[r2SCAN+rVV10] H-covered Si(001)-2×1, band of the scissor of GeH2 bonded to two Si (one mode per cell) at the reacting site before the step H* + H* → H2(g) (with one atom from each of two neighbouring top atoms that aren't dimerised (SiH-H and GeH-H); each site atom also has an outer H), 2.4 nm² cell (remark: not checked against measurements): infrared intensity (per cell, field normal to the surface) = 7.3 km/mol
[r2SCAN+rVV10] otherwise H-saturated Ge(110) surface, band of the rock of GeH3 bonded to Ge (2 modes per cell) at the reacting site after the step GeH4(g) → GeH3* + H* (at two bonded surface atoms (bare Ge and bare Ge)), A_cell = 1.4 nm² (remark: not checked against measurements; the product may have lower forms): infrared intensity (per cell, field normal to the surface) = 1.8 km/mol
[PBEsol] hydroxylated m-HfO2(-111) (2.3 terminal OH and 2.3 μ-OH per nm²), band of the O-H stretch of OH bonded to two Hf (one mode per cell) at the reacting site after the step O-MoF5* + H2O → O-MoF4(OH)* + HF (earlier: MoF6 binds at O-H and loses F as HF), A_cell = 1.3 nm² (remark: not checked against measurements; other bonds also changed, which the equation doesn't show; the product may have lower forms; rough, from few k-points): infrared intensity (per cell, summed over both in-plane directions) = 16 km/mol
[PBEsol] β-Si3N4(0001) with 6.0 NH2 and 6.0 NH per nm², band of the wag of NH2 bonded to Hf (mixed with the torsion of NH2 bonded to Hf; 3 modes per cell) at the reacting site after the step N-HfCl(NH2)2* + NH3 → N-Hf(NH2)3* + HCl (earlier: HfCl4 binds at N-H and loses Cl as HCl, then NH3 replaces the grafted group's Cl with NH2, releasing HCl (twice)), 1.5 nm² cell (remark: not checked against measurements; the product may have lower forms; less sure, as it couples to atoms that were held): infrared intensity (per cell, field normal to the surface) = 24 km/mol
[PBEsol] AlN(10-10), with one NH2 on each top Al and one H on each top N, band of the Al-N stretch of NH bonded to Al and Hf (mixed with the bend of NH bonded to Al and Hf; twist of NH2 bonded to Al and Hf; one mode per cell) at the reacting site before the step N-H* + N-Hf(NH2)3* → (N)2Hf(NH2)2* + NH3 (earlier: HfCl4 binds at N-H and loses Cl as HCl, then NH3 replaces the grafted group's Cl with NH2, releasing HCl (three times)), 0.9 nm² cell (remark: not checked against measurements; another conformer than in r2SCAN+rVV10; rough, from few k-points): infrared intensity (per cell, summed over both in-plane directions) = 1.6 km/mol
[rev-vdW-DF2] α-cristobalite SiO2(101) surface with 4.9 single silanol groups per nm², band of the O-H stretch of weakly hydrogen-bonded OH bonded to Al and Si (one mode per cell) at the reacting site after the step O-SiMe3* + AlMe2(OiPr) → O-AlMe(OiPr)* + SiMe4 (earlier: SiMe3(NMe2) binds at O-H and loses NMe2 as HNMe2), A_cell = 1.6 nm² (remark: not checked against measurements; the product may have lower forms): infrared intensity (per cell, field normal to the surface) = 0.4 km/mol
[PBEsol] bare Mo(110), band of the antisymmetric deformation of CH3 bonded to Al (2 modes per cell) at the reacting site after the step AlHMe2 → AlMe2* + H*, 1.1 nm² cell (remark: not checked against measurements; the product may have lower forms): infrared intensity (per cell, field normal to the surface) = 1.1 km/mol
[r2SCAN+rVV10] clean (111) surface of aluminum, band of the Al-C stretch of CH3 bonded to Al (one mode per cell) at the reacting site after the step SiMe3* → SiMe2* + Me* (earlier: SiMe3(NMe2) dissociates at its bond to NMe2), A_cell = 1.1 nm² (remark: not checked against measurements; the product may have lower forms): infrared intensity (per cell, field normal to the surface) = 3.3 km/mol
[r2SCAN+rVV10] H2S-covered zinc-blende ZnS(110) (one molecule per topmost Zn, degree of dissociation into SH and H equal to 1/3), band of the S-H stretch of weakly hydrogen-bonded SH2 bonded to Zn (the higher in wavenumber of 2 such; one mode per cell) at the reacting site before the step S-H* + HfCl4 → S-HfCl3* + HCl, A_cell = 1.2 nm² (remark: not checked against measurements): infrared intensity (per cell, field normal to the surface) = 0.4 km/mol
[PBEsol] surface-hydroxylated α-Al2O3(0001) with bridge-bonded OH at an areal density of 15.3 nm⁻², band of the bend of OH bonded to two Al (the 2nd highest in wavenumber of 3 such; one mode per cell) at the reacting site after the step O-H* + SiPh(OMe)3 → O-SiPh(OMe)2* + MeOH, A_cell = 1.4 nm² (remark: not checked against measurements; the product may have lower forms; rough, from few k-points): infrared intensity (per cell, summed over both in-plane directions) = 290 km/mol
[PBEsol] clean (111) surface of iridium, band of the symmetric Si-F stretch of F bonded to Si (one mode per cell) at the reacting site before the step F* + SiF3* → SiF4 (earlier: SiF4 dissociates at its bond to F), A_cell = 1.0 nm² (remark: not checked against measurements): infrared intensity (per cell, field normal to the surface) = 79 km/mol
[rev-vdW-DF2] bare Ru(0001), band of the wag of CH2 bonded to C and Ru (one mode per cell) at the reacting site after the step Pt(MeCp)Me3 → C9H15Pt* + H* (Pt(MeCp)Me3 dissociates at a C-H bond of the ring's methyl), 1.0 nm² cell (remark: not checked against measurements; the product may have lower forms): infrared intensity (per cell, field normal to the surface) = 2.0 km/mol
[PBEsol] adsorbate-free amorphous InGaZnO4, band of the antisymmetric C-H stretch of CH3 bonded to Ga (2 modes per cell) at the reacting site after the step AlMe2* → AlMe* + Me* (earlier: AlMe3 monomer dissociates at its bond to Me), A_cell = 1.2 nm² (remark: not checked against measurements; one small patch, and a learned potential made the glass; the product may have lower forms; rough, from few k-points): infrared intensity (per cell, summed over both in-plane directions) = 0.7 km/mol
[PBEsol] (0001) face of 4H-SiC with each surface silicon capped by a single hydrogen atom, band of the antisymmetric C-H stretch of CH3 bonded to N (the 3rd highest in wavenumber of 3 such; 6 modes per cell) at the reacting site after the step Si-H* + Hf(NMe2)4 → Si-Hf(NMe2)3* + HNMe2, A_cell = 1.0 nm² (remark: not checked against measurements; the product may have lower forms; rough, from few k-points): infrared intensity (per cell, summed over both in-plane directions) = 55 km/mol